Calculated properties

formula  symmetry  case  method  remark  result
LaNiBN  P4/nmm, tetragonal  dilute Cu impurity  DFT (r2SCAN)  it replaces Ni  E_sol at the solubility limit 0.61 eV; solute misfit volume 2.4 Å³ per solute atom
B1 zirconium carbide  -  dilute Sn impurity  DFT (r2SCAN)  it replaces Zr  E_sol at the solubility limit 3.92 eV; solute misfit volume 0.8 Å³ per solute atom
Zr3Ti2Ga3  P63/mcm, hexagonal  dilute Cu impurity  DFT (r2SCAN)  it replaces Ga  E_sol at the solubility limit 0.46 eV; solute misfit volume -2.5 Å³ per solute atom; solute magnetic moment 0.1 μ_B
MnP-type nickel germanide  -  dilute Zr impurity  DFT (r2SCAN)  it replaces Ge  E_sol at the solubility limit 2.00 eV; solute misfit volume 6.4 Å³ per solute atom